First-principles data

[PBEsol] NiAg₃ (P4/mmm, #123): ρ(300 K) = 4.3 micro-ohm cm
[HSEsol] Ba₄MgZn₃Ge₄ (I4̄2m, #121): electronic density of states near the Fermi level (within about 0.4 eV) = 0.116 states/eV per atom
[HSE06] kesterite-type MgCu₂SnSe₄, +3% shear strain between [110] and [001]: theoretical minimum direct band gap = 0.920 eV
[PBEsol] SrAlInSnO₆ (R3, #146), -2% biaxial strain in the (11-20) plane: volume = 13.9 Å3/atom
[r2SCAN] β-gallium(III) nitride, +3% shear strain between [110] and [001]: softest optical mode frequency at q = 0 (negative if unstable) = 536.2 cm⁻¹, ε∞ (isotropic average) = 5.517, n∞ (orientational average) = 2.349; vs measured: unstrained GaN (zinc blende, F-43m): electronic permittivity 5.35 (single crystal, 300 K); unstrained GaN (zincblende, F-43m): refractive index 2.25 (at 1550 nm)
[PET-MAD-S 1.6 (machine-learned potential)] In5PAs2Sb2 (C2/m): ΔEf = -0.09 eV atom⁻¹
[LDA] CsHg₂ (Imma, #74): volume = 33.0 Å3/atom
[LDA] Zr₂TiC₃ (I4/mmm, #139): electronic density of states near the Fermi level (within about 0.2 eV) = 0.132 states/eV per atom
[HSE06] BeCd₄Se₃Te₂ (Imm2, #44): softest optical mode frequency at q = 0 (negative if unstable) = 30.73 cm⁻¹
[MS1] white tin (tin), +2.4% biaxial strain in the (100) plane, other dimensions held: electronic density of states near the Fermi level (within about 0.2 eV) = 0.481 states/eV per atom, avg. Fermi velocity vF = 12.69 10⁵ m/s, energy difference ΔE with respect to the unstrained lattice = 9.111 meV atom⁻¹, average in-plane stress (tensile positive) = 2.289 GPa
[HISS] ZrNiCuSi₂ (I4̄m2, #119): single-crystal elastic constant C33 = 299.6 GPa, single-crystal elastic constant C44 = 122.1 GPa, isotropic Poisson ratio (VRH) = 0.259, speed of sound (longitudinal, polycrystalline) = 6.944 km s⁻¹, polycrystalline shear wave velocity = 3.961 km s⁻¹, elastic-constant Debye temperature TD = 547.5 K
[HSE06] ZrPtAl (P-62m): ΔEf = -1.22 eV atom⁻¹
[LDA] Zr₄AlC₂P (P6̄m2, #187): ΔEf = -0.96 eV atom⁻¹
[LDA] CuNCO (Cmcm): ΔEf = 0.24 eV atom⁻¹
[PBEsol] MgSn₂S₂Se (Immm, #71) (remark: without LO-TO splitting): highest optical phonon frequency at Γ = 214 cm⁻¹
[r2SCAN+rVV10+SOC] Pd₅CdP (P4/mmm, #123): volume = 15.3 Å3/atom
[r2SCAN] Rb₄Pd₂As₃P (Pm, #6): volume = 30.5 Å3/atom
[LDA] Zr₃In (P6₃/mmc, #194): softest optical mode frequency at q = 0 (negative if unstable) = 79.48 cm⁻¹
[HISS] SrAuAs (P6₃/mmc, #194): theoretical energy band gap = 0.00 eV
[rVV10] SnZr₃SeTe₇ (Pm, #6): ΔEf = -0.68 eV atom⁻¹
[r2SCAN+D3(BJ)] VF₂Cl₂ (P2/c, #13), at 3 GPa: volume = 16.5 Å3/atom
[r2SCAN] LaAuGa₆ (P4/mmm, #123), at 5 GPa: relative volume change = -5.141 %
[r2SCAN] MgCu₂SnTe₃Se (Cm, #8): ΔEf = -0.43 eV atom⁻¹
[HSE06] HfPd₂Cu (I4/mmm, #139): volume = 15.4 Å3/atom
[PBEsol] ordered Ca₀.₈Sr₀.₂O (I4/m, #87): softest optical mode frequency at q = 0 (negative if unstable) = 167.0 cm⁻¹, ε∞ (isotropic average) = 3.864, n∞ (orientational average) = 1.966, linear birefringence (e-ray index minus o-ray index) = -0.002
[LDA] C54 titanium digermanide, -1.5% uniaxial strain along [001]: softest optical mode frequency at q = 0 (negative if unstable) = 91.31 cm⁻¹
[DD-RSH-CAM] LaZrPO6 (P312): theoretical minimum direct band gap = 6.216 eV
[SevenNet-0 (machine-learned potential)] Mg₂Zn₃S₄Te (R3m, #160), +1.5% biaxial strain in the (0001) plane, other dimensions held: softest optical mode frequency at q = 0 (negative if unstable) = 19.37 cm⁻¹
[r2SCAN] Na3SbSe4 (I-42m): calculated density = 3.203 g/cc, mean nearest-neighbor separation = 2.638 Å, lattice parameter a = 6.643 Å, average Na-site bond length (4 nearest neighbors) = 2.893 Å
[HISS] Mo₃NbN₄ (I4/mmm, #139): theoretical energy band gap = 0.00 eV
[HSE06] Mg2CdHgZn2Te6 (P2): shortest bond length from Mg to its first coordination sphere = 2.802 Å, maximum first-shell bond length around magnesium = 2.844 Å
[PBEsol] RuNiCu (I4mm): ρ(300 K) = 17.5 micro-ohm cm